{"formula": "CH₃C(O)OOH + SiH₂(CH₃)₂ reaction yielding CH₃COOH + SiH(OH)(CH₃)₂ in water", "case": "undissociated molecules at 1 mol/L in pure water, no explicit solvent", "xc": "ωB97M-V/SMD//B3LYP-D4", "remark": "checked against only a few measurements", "ΔG of reaction (25 °C) [kJ mol⁻¹]": -434.2, "ΔE_rxn (electronic) [kJ mol⁻¹]": -441.7}
{"formula": "a-InZnO (In:Zn = 1:2)", "case": "H atom (neighbours Zn at 1.69 Å (which has 3 O), In at 2.08 Å (5 O), Zn at 2.16 Å (4 O); nearest O at 2.63 and 2.84 Å) at an O vacancy holding one H (charge +1; as H on metal; the missing O was bonded to 2 In and 2 Zn; nearest metals Zn at 2.0 Å, In at 2.1 Å, Zn at 2.1 Å, In at 2.5 Å and Zn at 2.9 Å)", "xc": "r2SCAN meta-GGA", "remark": "such values missed their lab check, which had only other elements; a learned potential made the glass", "²H quadrupole coupling constant C_Q [MHz]": 0.041, "asymmetry parameter of the nuclear quadrupole interaction": 0.31}
{"formula": "bare, unpassivated (100) TiN", "case": "surface Ti atom (bonded to 5 N, and to Zn of the adsorbate; 0.1 Å below the adsorbate-free surface's top heavy atom) beside the adsorbed product of the step ZnEt* → Zn* + Et* (earlier: ZnEt2 dissociates at its bond to Et), coverage 0.86 per nm²", "xc": "r²SCAN ΔSCF on r²SCAN+rVV10 geometries", "remark": "its lab check passed, but had no case like this; the product may have lower forms", "titanium 2p3/2 core-electron binding energy shift (ΔCEBE) from the same level in the substrate [eV]": 0.05, "initial-state term of ΔEB(Ti 2p3/2) relative to the substrate line [eV]": 0.08, "final-state relaxation term in BE(Ti 2p3/2) − BE(substrate Ti 2p3/2) [eV]": -0.03}
{"formula": "gas-phase ligand exchange Hf(N(CH3)2)3Cp + AlH3 → HfH(N(CH3)2)3 + AlH2Cp", "xc": "PBE0-D3(BJ)//ωB97X-D3(BJ)", "remark": "not checked against measurements", "reaction enthalpy ΔHr (298 K) [kJ mol⁻¹]": 78.4}
{"formula": "alpha-aluminum(III) oxide", "sg": "R3̄c", "case": "N_O-Zn_Al complex, charge +1, spin 1/2, about C1 symmetry", "xc": "DD-PBE0 on HSE06 geometries", "remark": "this charge is never the stable one", "combined contribution of all aluminum atoms to the net spin magnetisation [electrons]": 0.01, "combined contribution of all nitrogen atoms to the net spin magnetisation [electrons]": 0.74, "combined contribution of all oxygen atoms to the net spin magnetisation [electrons]": 0.23, "combined contribution of all zinc atoms to the net spin magnetisation [electrons]": 0.02}
{"formula": "the reaction Rh(C2H4)2(acac)(g) + 7/2 N2H4(g) → Rh(s) + 7 HCN(g) + 2 CO(g) + 11 H2(g)", "case": "acac: acetylacetonate", "xc": "r²SCAN+rVV10//rev-vdW-DF2", "remark": "this method missed its lab check, putting depositions too far uphill", "ΔE_rxn (electronic) [eV]": 12.92, "reaction free energy at 200 °C with each gas at 1 bar [eV]": -0.22, "reaction free energy at 300 °C with each gas at 1 bar [eV]": -2.35, "reaction free energy at 400 °C with each gas at 1 bar [eV]": -4.51}
{"formula": "rutile tin(IV) oxide", "sg": "P4₂/mnm", "case": "Au_Sn center, net spin 0 μB at charge +1 and 1 μB at charge 0", "xc": "HISS", "remark": "such values missed their lab check", "FWHM at 0 K of the luminescence from hole capture by a centre of charge 0 [eV]": 0.60}
{"formula": "amorphous In-Zn oxide (In:Zn = 2:1)", "case": "In atom (neighbours O at 2.02, 2.07, 2.10, 2.29 and 2.37 Å; nearest metal Zn at 2.78 Å; 2.72 Å from the defect) at an O vacancy with one H 3.6 Å away (charge 0; as H on metal; the missing O was bonded to 3 In; the metals nearest to the vacant site are In at 2.0 Å, In at 2.0 Å, In at 2.7 Å, In at 3.4 Å and In at 3.5 Å)", "xc": "HSE06 on r²SCAN geometries", "remark": "not checked against measurements; a learned potential made the glass; it may ionize in a larger cell; this method's Ga and In couplings were 30 to 70% too small in two measured radicals; the isotropic part lacks core polarization; this form is never the stable one in HSE06", "isotropic hyperfine parameter a for In-115 [MHz]": -36.3, "¹¹⁵In A-tensor principal value (smallest by absolute value) [MHz]": -21.7, "principal ¹¹⁵In hyperfine coupling constant of intermediate magnitude [MHz]": -43.6, "¹¹⁵In A-tensor principal value (largest by absolute value) [MHz]": -43.7}
{"formula": "monoclinic zirconium(IV) oxide", "case": "Ca_Zr-F_O complex, charge 0, spin 1/2, on the O site with 3 Zr at a mean 2.09 Å, about C1 symmetry, nucleus: Zr with 7 O at 1.99 to 2.35 Å, 2.14 Å from the atom with the most spin", "xc": "HSE06 hybrid DFT", "remark": "this charge is never the stable one; the isotropic part is numerically unsure by about 3 MHz; the isotropic part lacks core polarization", "⁹¹Zr hyperfine interaction tensor eigenvalue closest to zero [MHz]": 10.3, "intermediate-magnitude principal value of the ⁹¹Zr hyperfine tensor [MHz]": 15.3, "zirconium-91 principal hyperfine coupling (largest in magnitude) [MHz]": 16.7}
{"formula": "Mn-substituted InGaZnO₄ (R3m, 11.1% of the Ga sublattice, 1.4×10²¹ cm⁻³)", "case": "crystal with Ga and Zn in separate layers, periodic array of neutral dopants, at the undoped r2SCAN lattice, no spin-orbit coupling", "xc": "HSE06 on r²SCAN geometries", "remark": "not checked against measurements", "M_rms·V_cell for dopant scattering of electrons (q = 0.73 Å⁻¹, states 1.51 eV from Ec) [eV Å³]": 49}
{"formula": "YAG (yttrium aluminium garnet)", "case": "Li_Al center, on the 24d site with 4 O neighbours at a mean 1.77 Å", "xc": "r2SCAN meta-GGA", "remark": "the spin is unsure", "number of unpaired electrons (q = -1)": 1, "number of unpaired electrons (q = -2)": 0.0}
{"formula": "Si", "sg": "Fd-3m", "case": "S on Si's site at the 90° Shockley partial, Burgers vector 1/6⟨112⟩, line along ⟨110⟩, glide plane (111), core structure: glide set, with the double-period reconstruction, one defect per 15.4 Å of line", "xc": "r2SCAN meta-GGA", "nearest-neighbor distance of S at the dislocation core, charge state 0 [Å]": 2.20, "Löwdin charge on S at the dislocation core in charge state 0 [e]": -0.21, "lowest-energy site to core center distance (q = 0) [Å]": 0.6, "percentage excess in Voronoi volume, in the pristine core, at its preferred site in charge state 0 [%]": 0.8}